Computed values

According to PBEsol, As3Ba4Cd2P (Cm) has a hole effective mass mh* harmonically averaged over directions of 0.366 m_0 and an energy relative to the composition-weighted average of Ba2CdAs2 and Ba2CdP2 in their Ibam forms of 1.269 meV per atom.
At the PBEsol+D3 level, InO3Sb (R-3) shows a hole effective mass mh* harmonically averaged over directions of 2.067 m_0.
At the PBEsol level, BiCuF2S (Cmcm) shows a hole effective mass mh* harmonically averaged over directions of 0.696 m_0, a polycrystalline shear modulus in the Voigt-Reuss-Hill approximation of 14.72 GPa, an aggregate Young's modulus Y (VRH) of 40.11 GPa, a Poisson's ratio from the Hill-averaged bulk and shear moduli of 0.362, a longitudinal wave speed cL in a polycrystal of 3.221 km/s and a speed of sound (shear waves, polycrystal) of 1.496 km/s.
According to WC, CsHF2 (C2/m) (remark: doubtful) has a hole effective mass mh* harmonically averaged over directions of 3.266 m_0.
According to LDA, Hg2S2Se3Te5Zn8 (C2) has a hole effective mass mh* harmonically averaged over directions of 0.162 m_0 and an energy relative to the composition-weighted average of HgZn4SSe4 and HgZn4STe4 in their I-4m2 forms of 11.36 meV per atom.
At the optB88-vdW level, BiCa2MgSb (Cmc21) shows a hole effective mass mh* harmonically averaged over directions of 0.185 m_0.
According to LAK, AgK2Li3O8V2 (P-4) (remark: doubtful) has a hole effective mass mh* harmonically averaged over directions of 5.741 m_0.
According to PBEsol, Al4Ga2InN10Sc3 (C2) (remark: doubtful: it relaxed to a cell whose proportions differ from the given one's by over 8%) has a hole effective mass mh* harmonically averaged over directions of 1.265 m_0 and an energy relative to the composition-weighted average of In2GaAl2N5 and Sc2GaAl2N5 in their I-4m2 forms of -3.911 meV per atom.
At the r2SCAN level, wolframite-type gallium niobate (remark: doubtful) shows a hole effective mass mh* harmonically averaged over directions of 2.130 m_0.
At the LDA level, Zn2SnGeO6 (R3) shows a hole effective mass mh* harmonically averaged over directions of 2.559 m_0 and an energy relative to the composition-weighted average of ZnSnO3 and ZnGeO3 in their R3c forms of 2.996 meV per atom.
At the r2SCAN level, AlBi4H4In3Rb4 (P3m1) shows a hole effective mass mh* harmonically averaged over directions of 0.067 m_0 and an energy relative to the composition-weighted average of RbInBiH and RbAlBiH in their P3m1 forms of 1.278 meV per atom.
According to r2SCAN, magnesium zirconium titanium oxide (Mg4ZrTi3O12) (P-1) has a hole effective mass mh* harmonically averaged over directions of 0.810 m_0.